A free-standing 2D crystal of Hf$_3$S$_4$Se$_2$ was studied in DFT-PBEsol, where its average nearest-neighbor distance ⟨d$_{NN}$⟩ equals 2.547 Å, its thickness d from the bottommost to the topmost atom equals 3.235 Å, its lattice parameter a equals 3.629 Å and its mean distance between the hafnium site and the 6 closest atoms equals 2.569 Å.